Q: What does r2SCAN+rVV10 with HSE06 band edges give for NdS(100) on Ta₃N₅(001) (remark: this method failed a lab check: a barrier's change between two metals on one substrate; 4f levels left out)?
A: The n-type Schottky barrier height is -0.05 eV and the p-type Schottky barrier height is 2.29 eV.

Task: estimate the r2SCAN meta-GGA result for the interface between LaGa₂ and AlGaN₂(0001).
Answer: interfacial energy γ 1.17 J/m²

Task: estimate the r2SCAN+rVV10 result for Rb₂O(100) on top of GaSb(110).
Answer: work of separation W_sep 0.32 J/m², shortest nearest-neighbor distance across the interface 3.62 Å and interface dipole potential step ΔV -2.51 eV

Q: What does HSE06 hybrid DFT give for C54-TiSi₂(010) contact on Si(001) with P_Si at the interface (1.35·10¹⁴ at./cm²) (remark: a nearly equal site gives another shift; an idealized interface; the same calculation in r2SCAN failed its lab check)?
A: The n-type Schottky barrier height is 0.38 eV and the hole barrier height is 0.77 eV.

Q: What does r2SCAN with HSE06 band edges give for Tl₃Ni deposited on a-SiO₂ (remark: a learned potential made the glass; doubtful)?
A: The p-type Schottky barrier height is 5.542 eV.

Task: estimate the HSE06 with spin–orbit coupling result for a Zn₀.₈₁₂₅Cd₀.₁₈₇₅O/ZnO heterostructure grown on ZnO(101̄0) (remark: this method failed a lab check: barrier for holes).
Answer: VBO (first layer − the second layer) 0.093 eV

Q: What does r2SCAN meta-GGA give for Te replacing Ge or Si at the interface between Si₀.₅Ge₀.₅ and the Si(001) substrate (1.69·10¹⁴ at./cm²) (remark: the alloy is an ordered stand-in)?
A: The segregation energy from bulk Si is -0.03 eV, the E_seg (relative to bulk Si₀.₅Ge₀.₅) is -0.09 eV and the partitioning energy (bulk Si₀.₅Ge₀.₅ minus bulk Si) is 0.06 eV.

Q: What does r2SCAN+rVV10 give for P6/mmm TiB2(10-11) on P-3m1 MgAl2C2(0001) (remark: this method failed a lab check: work of separation)?
A: The work of separation W_sep is 2.28 J/m².

Q: What does r2SCAN+rVV10 give for Co₂FeAl(111) on top of trigonal La₂O₃(0001)?
A: The shortest nearest-neighbor distance across the interface is 1.85 Å and the interface dipole potential step ΔV is 1.93 eV.

Task: estimate the r2SCAN+rVV10 with HSE06 band edges result for the CaO(100)/Ba₂ZrS₄(001) heterointerface.
Answer: VBO (film − the substrate) -1.18 eV and CBO (film − the substrate) 2.77 eV

Task: estimate the r2SCAN+rVV10 result for TiAl(101) on top of SnSe(100) [Pnma] (remark: this method failed a lab check: work of separation).
Answer: work of separation W_sep 1.77 J/m²

Task: estimate the r2SCAN+rVV10 with HSE06 band edges result for a GeS/PtSSe heterobilayer (remark: this method failed a lab check: barrier for holes).
Answer: VBO (bottom layer − the top layer) -0.442 eV

Q: What does r2SCAN meta-GGA give for amorphous Lu0.5Sr0.5O0.91N0.23 on 4H-SiC (remark: a learned potential made the glass)?
A: The ρ (insulator) is 6.421 g cm⁻³ and the ion-clamped dielectric constant of the insulator is 3.838.

Q: What does r2SCAN+rVV10 give for a CuAu(101) coating on LiYF₄(112) (scheelite structure) (remark: this method failed a lab check: a work of adhesion's change between two substrates)?
A: The work of separation W_sep is 0.44 J/m², the adhesion work (no more than twice the surface energy of the metal) is 0.44 J/m² and the angle of contact is 133 degrees.

Task: estimate the r2SCAN meta-GGA result for crystalline TaWC2 on amorphous Al2O3 with 7 O/nm² between them (remark: a learned potential made the glass).
Answer: work function Φ of the detached electrode 5.281 eV

Q: What does r2SCAN meta-GGA give for crystalline Hf₃NbN₄ deposited on a-Al₂O₃ (remark: a learned potential made the glass; this method failed its lab check)?
A: The effective workfunction Φ_eff is 4.711 eV.

Q: What does r2SCAN meta-GGA give for crystalline TaZrN2 on amorphous ZrO2 with 4.5 O/nm² between them (remark: a learned potential made the glass; this method failed its lab check)?
A: The effective workfunction Φ_eff is 4.086 eV.

Q: What does r2SCAN+rVV10 with HSE06 band edges give for the GdVO₄(100)/PbTe(110) heterointerface (remark: 4f levels left out)?
A: The VBO (film − the substrate) is -3.73 eV.

Task: estimate the r2SCAN+rVV10 with HSE06 band edges result for Pnma Sr3SiO(010) on Pca21 ZrO2(100).
Answer: VBO (film − the substrate) 5.04 eV and CBO (film − the substrate) 0.22 eV

Task: estimate the r2SCAN meta-GGA result for the interface between ScPd₂Ga and Ge(110).
Answer: interfacial energy γ 0.48 J/m²

Task: estimate the r2SCAN+rVV10 result for an AgMg(110) coating on NaF(001) (rock salt structure) (remark: this method failed a lab check: a work of adhesion's change between two substrates).
Answer: work of separation W_sep 0.37 J/m², adhesion work (no more than twice the surface energy of the metal) 0.37 J/m² and angle of contact 132 degrees

Q: What does HSE06 with spin–orbit coupling give for AlAs/Al0.5Ga0.5As0.6875P0.3125 on GaAs(001)?
A: The CBO (second layer − the first layer) is 0.108 eV, the VBO (first layer − the second layer) is -0.193 eV, the calculated band gap of the first layer is 1.971 eV and the calculated band gap of the second layer is 1.886 eV.

Q: What does r2SCAN+rVV10 give for the Y(0001)/1L HfS₂ contact?
A: The work of adhesion W_adh for rigid separation is 2.839 J/m², the equilibrium interlayer distance deq is 1.719 Å, the contact work function is 3.372 eV and the change in E_vac after adding the 2D layer is 1.815 eV.

Task: estimate the r2SCAN+rVV10 result for NiAl(110) on top of LaYO₃(001) (remark: this method failed a lab check: work of separation).
Answer: work of separation W_sep 1.50 J/m²

Q: What does r2SCAN meta-GGA give for the a-Al₀.₆Si₀.₄O₁.₇–1L MoS₂ interface (remark: a learned potential made the glass; this method failed its lab check)?
A: The ρ (insulator) is 2.423 g cm⁻³ and the ion-clamped dielectric constant of the insulator is 2.313.

Task: estimate the r2SCAN+rVV10 result for NiAl(110) on top of cubic CdSe(110).
Answer: shortest nearest-neighbor distance across the interface 2.40 Å and interface dipole potential step ΔV 0.41 eV

Q: What does r2SCAN+rVV10 give for FeP₂(001) on top of LaInO₃(110)?
A: The work of separation W_sep is 1.99 J/m², the shortest nearest-neighbor distance across the interface is 1.65 Å and the interface dipole potential step ΔV is 0.92 eV.

Task: estimate the r2SCAN+rVV10 with HSE06 band edges result for Ba₃SnO(110) on cubic CdSe(110) (remark: this method failed a lab check: a barrier's change between two metals on one substrate).
Answer: n-type Schottky barrier height 0.15 eV and p-type Schottky barrier height 1.24 eV

Q: What does r2SCAN+rVV10 give for I41md NbP(103) on C2/m Al2O3(100)?
A: The shortest nearest-neighbor distance across the interface is 2.92 Å and the interface dipole potential step ΔV is 0.33 eV.

Q: What does r2SCAN+rVV10 with HSE06 band edges give for the CsAgO(110)/hexagonal GaN(112̄0) heterointerface?
A: The VBO (film − the substrate) is 0.64 eV and the CBO (film − the substrate) is 0.18 eV.

Task: estimate the r2SCAN+rVV10 with HSE06 band edges result for a W(110) coating on YF₃(001) (β-YF3 structure).
Answer: n-type Schottky barrier height 3.68 eV

Q: What does r2SCAN+rVV10 give for TaNi₂(110) on top of hexagonal Si₃N₄(0001) (remark: this method failed a lab check: work of separation)?
A: The work of separation W_sep is 4.13 J/m².